First-principles data

Within HSE06, the O–Nb complex (O_i–Nb_Hf) in baddeleyite-type hafnium dioxide (ground-state structure at each charge state q) (remark: not checked against measurements) is found to have a ΔE^f (q = -1, E_F = E_v, hydrostatic, ΔV/V_0 = -1.5%) of -30 meV, a ΔE^f (q = -1, E_F = E_v, hydrostatic, ΔV/V_0 = +1.5%) of 54 meV, an E_form(ε_biax = -2%) − E_form(ε_biax = 0), (001) plane, q = -1, E_F = E_V of -139 meV, an E_form(ε_biax = +2%) − E_form(ε_biax = 0), (001) plane, q = -1, E_F = E_V of 175 meV, a formation energy change ΔE_form at the VBM for defect charge -1 (uniaxial stress ∥ [100], -1% strain) of -53 meV and a formation energy change ΔE_form at the VBM for defect charge -1 (uniaxial stress ∥ [100], +1% strain) of 63 meV.